DFT results

Within DFT-PBEsol, B2 AuLu (Pm-3m, no. 221) (remark: doubtful) is found to have a density ρ of 14.79 g/cm³. ScInO3 (P63/mmc) was studied in DFT-PBE, where its density ρ equals 5.175 g/cm³, its average distance from each atom to its closest neighbor equals 2.132 Å, its lattice parameter a equals 3.519 Å, its lattice parameter c equals 12.43 Å and its average nearest-neighbor distance at the 5-coordinate In site equals 2.092 Å. monoclinic Cd6SSe2Te3 (C2, no. 5) was studied in DFT-PBE, where its density ρ equals 6.568 g/cm³, its average distance from each atom to its closest neighbor equals 2.748 Å, its lattice parameter a equals 7.176 Å, its unit-cell parameter b equals 12.91 Å, its lattice parameter c equals 7.245 Å and its β (conventional cell) equals 110.0 °. Within PBE+D3(BJ), monoclinic TiPtS2Se2 (P2/m, no. 10) is found to have a density ρ of 6.521 g/cm³, an average distance from each atom to its closest neighbor of 2.456 Å, a lattice parameter a of 5.680 Å, a unit-cell parameter b of 3.544 Å, a lattice parameter c of 5.898 Å and a β (conventional cell) of 94.18 °.